Mo(110), with half a layer of O in threefold hollows (2×1), surface Mo atom (bonded to H, 2 O and 10 Mo; 1.1 Å below the adsorbate-free surface's top heavy atom) beside reacted B2H6 (split into B2H5 (on Mo and O) and H (on Mo)), coverage 0.89 per nm² by r²SCAN+rVV10 (remark: other products may be lower) -> bond length d(Mo-H) 2.03 angstrom, shortest Mo–O bond length 2.04 angstrom, Mo-O bond length (max) 2.05 angstrom, d$_{min}$(Mo–Mo) 2.60 angstrom, max. Mo-Mo bond distance 3.24 angstrom